Computed values

* Tl4SiS4 (space group Cc), Br at the S position (BrS), 4a site at (0.35, 0.35, 0.63): r2SCAN+rVV10 with HSE06 band edges transition level ε(1+/1−) measured from the VBM 1.81 eV, transition level ε(1+/1−) measured down from the CBM 0.64 eV
* K4RuN6O12 (space group R-3), (10-11) facet, top layer O, then KO, from the bulk band edges: hybrid DFT (HSE06) EA 2.48 eV
* CdCu2GeTe2Se2 (space group C2), N at the Se position (NSe), under the most favorable growth conditions for the defect: r2SCAN+rVV10 with HSE06 band edges defect formation enthalpy with the Fermi energy at midgap 2.49 eV
* Nb2ZnSr3O9 (space group P-3m1), (01-11) facet, top layer Sr2O2 (out of Sr3O3), then ZnNb2O6, from the bulk band edges: hybrid DFT (HSE06) IP 5.01 eV
* Sr2Mn2O5 (space group Pbam), (100) surface, ending in O (out of SrO) over Mn, Sr (out of SrO) and O: r2SCAN+U shift of the outer O atoms toward the vacuum, relative to the slab midplane 0.19 Å
* Ga2FeS4 (space group P-3m1): r2SCAN+rVV10 energy of exfoliation 16.3 meV Å⁻², E_exf 27 meV per atom, IE (monolayer) 4.57 eV, E_vac − E_CBM (monolayer) 3.85 eV
* PbUO2(SeO3)2 (space group Pmc21), interstitial H: r2SCAN with HSE06 band edges zero-phonon line for hole capture in charge state 0 1.89 eV, structural relaxation energy after a defect of charge 0 captures a hole 0.72 eV, average phonon energy ⟨ħω⟩ for hole trapping at a defect of charge 0 79 meV, classical hole capture barrier (q = 0) 0.48 eV, peak photon energy emitted if hole capture by the 0 charge state is radiative 1.17 eV, free-to-bound emission linewidth at 300 K (hole capture in charge state 0) 0.59 eV
* spinel Al2ZnS4, antisite S on the Zn sublattice (SZn): DD-RSH-CAM transition level ε(2+/1+) measured from the VBM 0.85 eV, transition level ε(2+/1+) measured down from the CBM 3.01 eV, transition level ε(1+/0) measured from the VBM 0.94 eV, transition level ε(1+/0) measured down from the CBM 2.92 eV, transition level ε(0/1−) measured from the VBM 2.34 eV, transition level ε(0/1−) measured down from the CBM 1.52 eV